DFT results

dried amorphous SiO₂ surface exposing strained Si sites (free OH density 1.4 nm⁻²), reaction O-H* + HfCl4 → O-HfCl3* + HCl at a full inhibitor layer of aniline (bound by aniline → C6H6N* + H*; 1.4 per nm²), less one molecule per cell,, 1.45 nm² cell by r²SCAN+rVV10 (remark: not checked against measurements; one patch of a glass that a learned potential made; the slab has a lower form) -> transition-state energy (relative to the separated reactants) -0.15 eV, activation barrier (from the adsorbed state) 1.30 eV, shift of the transition-state energy by the inhibitor (inhibited less uninhibited surface, each at its best site) 0.18 eV, reaction energy (from the separated reactants to the adsorbed products) -0.75 eV, reaction energy (from the separated reactants to the separated products) -0.16 eV
OH-terminated amorphous Al₂O₃ (7.2 OH nm⁻²), reaction O-H* + Ru(tmm)(CO)3 → O-Ru(CO)3(tmm·H)* (Ru(tmm)(CO)3 = tricarbonyl(trimethylenemethane)ruthenium) at a full inhibitor layer of (dimethylamino)trimethylsilane (bound by SiMe3(NMe2) + H* → SiC3H9* + C2H7N; 2.7 per nm²), less one molecule per cell,, 1.11 nm² cell by ωB97M-V//r²SCAN+rVV10 (remark: not checked against measurements; one patch of a glass that a learned potential made; the slab has a lower form) -> transition-state energy (relative to the separated reactants) 0.61 eV, activation barrier (from the adsorbed state) 1.46 eV, shift of the transition-state energy by the inhibitor (inhibited less uninhibited surface, each at its best site) -0.03 eV, reaction energy (from the separated reactants to the adsorbed products) -0.68 eV